{"compound": "the reaction Al(acac)I2* → Al(acac)I* + I* on Al/Cu-terminated η2-CuAl(001) (axes b < c < a)", "system": "acac: acetylacetonate", "method": "harmonic transition-state theory on rev-vdW-DF2", "remark": "this method missed its lab check on barriers", "lg(k_fwd/s⁻¹) at 200 °C": 11.7, "lg(k_fwd/s⁻¹) at 300 °C": 11.8, "lg(k_fwd/s⁻¹) at 400 °C": 11.9, "log₁₀(k_−1/s⁻¹), reverse step, per site with θ = 1 for each reacting adsorbate, T = 300 °C": 6.0, "log10 of the reactive sticking coefficient at 300 °C": 0.0}
{"compound": "the reaction AlHCl2* → AlHCl* + Cl* on Al/Cu-terminated θ-CuAl2(101)", "method": "harmonic transition-state theory on RPBE//rev-vdW-DF2", "lg(k_fwd/s⁻¹) at 200 °C": 11.7, "lg(k_fwd/s⁻¹) at 300 °C": 12.0, "lg(k_fwd/s⁻¹) at 400 °C": 12.2, "log₁₀(k_−1/s⁻¹), reverse step, per site with θ = 1 for each reacting adsorbate, T = 300 °C": 10.5, "log10 of the reactive sticking coefficient at 300 °C": 0.0}
{"compound": "elementary step C2H2* + * → CHC* + H* on NiAl(100) with Al termination", "method": "harmonic transition-state theory on r2SCAN+rVV10//rev-vdW-DF2", "remark": "the same calculation in rev-vdW-DF2 missed its lab check on barriers", "lg(k_fwd/s⁻¹) at 200 °C": 0.5, "lg(k_fwd/s⁻¹) at 300 °C": 2.7, "lg(k_fwd/s⁻¹) at 400 °C": 4.3, "log₁₀(k_−1/s⁻¹), reverse step, per site with θ = 1 for each reacting adsorbate, T = 300 °C": 5.1, "log10 of the reactive sticking coefficient at 300 °C": 0.0}
{"compound": "Ru(C2H4)F4* → RuF4* + C2H4* on Al/Ru-terminated RuAl(110)", "method": "harmonic transition-state theory on optB88-vdW//rev-vdW-DF2", "remark": "the same calculation in rev-vdW-DF2 missed its lab check on barriers; only an estimate, as no saddle converged", "lg(k_fwd/s⁻¹) at 200 °C": 7.3, "lg(k_fwd/s⁻¹) at 300 °C": 8.4, "lg(k_fwd/s⁻¹) at 400 °C": 9.2, "log₁₀(k_−1/s⁻¹), reverse step, per site with θ = 1 for each reacting adsorbate, T = 300 °C": 5.1}
{"compound": "reaction Ru(CH3)Cp(CO)2* + H* → RuCp(CO)2* + CH4* on Ru(0001) precovered with 10.1 H per nm²", "system": "slab area 1.59 × 10⁻¹⁴ cm² per cell", "method": "harmonic transition-state theory on RPBE//rev-vdW-DF2", "remark": "the search may have missed a lower arrangement of the layer; may be too fast, as any rise to the separated fragments isn't counted", "base-10 logarithm of the per-site forward rate constant in s⁻¹ at 200 °C and unit coverages": 3.6, "base-10 logarithm of the per-site forward rate constant in s⁻¹ at 300 °C and unit coverages": 5.4, "base-10 logarithm of the per-site forward rate constant in s⁻¹ at 400 °C and unit coverages": 6.8}
{"compound": "reaction Rh(CH2CHCHCH2)(Cp)* → Rh(cyclo[CCHCHCHCH])(CH2CHCHCH2)* + H* on Rh(211) precovered with 1.7 (Cp) per nm²", "system": "slab area 1.78 × 10⁻¹⁴ cm² per cell", "method": "harmonic transition-state theory on RPBE//rev-vdW-DF2", "remark": "the layer rearranges into a higher form than its reference, and a lower one may exist; the search may have missed a lower arrangement of the layer; may be too fast, as any rise to the separated fragments isn't counted; the reactant is unbound in this method, so this means little", "lg(k_fwd/s⁻¹) at 200 °C": 8.2, "lg(k_fwd/s⁻¹) at 300 °C": 9.1, "lg(k_fwd/s⁻¹) at 400 °C": 9.7}
{"compound": "the reaction Ir(cyclo[CCHCHCHCH])(C2H4)2* → Ir(C2H4)2* + cyclo[CCHCHCHCH]* on Ir(100)", "method": "harmonic transition-state theory on RPBE//rev-vdW-DF2", "remark": "an adsorbate's ring lies on the surface, and has nearly left its metal", "lg(k_fwd/s⁻¹) at 200 °C": 8.1, "lg(k_fwd/s⁻¹) at 300 °C": 8.9, "lg(k_fwd/s⁻¹) at 400 °C": 9.5}
{"compound": "the reaction HCOOH* → HCO* + OH* on Mo(321) precovered with 5.4 I per nm²", "system": "1.11 nm² cell", "method": "harmonic transition-state theory on r2SCAN+rVV10//rev-vdW-DF2", "remark": "the same calculation in rev-vdW-DF2 missed its lab check on clean surfaces' barriers; the layer rearranges into a higher form than its reference, and a lower one may exist", "lg(k_fwd/s⁻¹) at 200 °C": 9.0, "lg(k_fwd/s⁻¹) at 300 °C": 9.7, "lg(k_fwd/s⁻¹) at 400 °C": 10.2, "log₁₀(k_−1/s⁻¹), reverse step, per site with θ = 1 for each reacting adsorbate, T = 300 °C": -4.3}
{"compound": "surface reaction cyclo[CH2CH2CH2CHCH2CH2CHCH](ads) → cod(ads) + H(ads) on Pt(111)", "system": "cod: 1,5-cyclooctadiene", "method": "harmonic transition-state theory on optB88-vdW//rev-vdW-DF2", "remark": "the same calculation in rev-vdW-DF2 missed its lab check on barriers", "lg(k_fwd/s⁻¹) at 200 °C": 5.2, "lg(k_fwd/s⁻¹) at 300 °C": 6.7, "lg(k_fwd/s⁻¹) at 400 °C": 7.8, "log₁₀(k_−1/s⁻¹), reverse step, per site with θ = 1 for each reacting adsorbate, T = 300 °C": 6.2}
{"compound": "TiSi2(131) surface step SiF3N(CH3)2(ad) → SiF2N(CH3)2(ad) + F(ad) (Strukturbericht C54, Si/Ti-terminated, cell edges a < b < c)", "method": "harmonic transition-state theory on optB88-vdW//rev-vdW-DF2", "remark": "the same calculation in rev-vdW-DF2 missed its lab check on barriers; DFT didn't follow the whole path", "lg(k_fwd/s⁻¹) at 200 °C": 9.7, "lg(k_fwd/s⁻¹) at 300 °C": 10.2, "lg(k_fwd/s⁻¹) at 400 °C": 10.5, "log₁₀(k_−1/s⁻¹), reverse step, per site with θ = 1 for each reacting adsorbate, T = 300 °C": -2.4, "log10 of the reactive sticking coefficient at 300 °C": 0.0}
{"compound": "CHNH2–H bond-breaking step CH2NH2* → CHNH2* + H* on Al-terminated D023-ZrAl3(110)", "method": "harmonic transition-state theory on RPBE//rev-vdW-DF2", "lg(k_fwd/s⁻¹) at 200 °C": -2.8, "lg(k_fwd/s⁻¹) at 300 °C": -0.1, "lg(k_fwd/s⁻¹) at 400 °C": 1.9, "log₁₀(k_−1/s⁻¹), reverse step, per site with θ = 1 for each reacting adsorbate, T = 300 °C": 8.0}
{"compound": "formation of SiI2N(C(CH3)(NCH(CH3)2))(CH(CH3)2)* and I* from SiI3N(C(CH3)(NCH(CH3)2))(CH(CH3)2)* on the CoSi2(110) surface terminated by Co and Si atoms", "method": "harmonic transition-state theory on r2SCAN+rVV10//rev-vdW-DF2", "remark": "the same calculation in rev-vdW-DF2 missed its lab check on barriers; a lower, chelated state may have been missed; further bonds break past the saddle", "lg(k_fwd/s⁻¹) at 200 °C": 9.7, "lg(k_fwd/s⁻¹) at 300 °C": 10.4, "lg(k_fwd/s⁻¹) at 400 °C": 10.8}
{"compound": "elementary step cyclo[CCH2CHCHCH]* → cyclo[CCHCHCHCH]* + H* on the Hf/N-terminated HfN(100) surface", "method": "harmonic transition-state theory on r2SCAN+rVV10//rev-vdW-DF2", "remark": "the same calculation in rev-vdW-DF2 missed its lab check on barriers", "lg(k_fwd/s⁻¹) at 200 °C": 5.5, "lg(k_fwd/s⁻¹) at 300 °C": 6.9, "lg(k_fwd/s⁻¹) at 400 °C": 7.9, "log₁₀(k_−1/s⁻¹), reverse step, per site with θ = 1 for each reacting adsorbate, T = 300 °C": -4.4}
{"compound": "elementary step CHCHCHC* + * → CCHCHC* + H* on Ni2Al3(10-11) with Al termination", "method": "harmonic transition-state theory on RPBE//rev-vdW-DF2", "lg(k_fwd/s⁻¹) at 200 °C": -3.7, "lg(k_fwd/s⁻¹) at 300 °C": -0.7, "lg(k_fwd/s⁻¹) at 400 °C": 1.4, "log₁₀(k_−1/s⁻¹), reverse step, per site with θ = 1 for each reacting adsorbate, T = 300 °C": 2.1}